Simulation summary

Calculations on HfSSe in P3m1 (-1% (0001) biaxial strain) with PBE+D3(BJ) yield a calculated smallest direct gap of 1.458 eV.
Calculations on MoN4Nb2Zr in P3m1 with r2SCAN yield a density of 8.110 g/cm³, a mean distance to the nearest neighbour of 2.217 Å, a lattice constant a of 2.949 Å, a lattice constant c of 11.66 Å and a mean distance from the Nb site to its 6 nearest neighbours of 2.227 Å.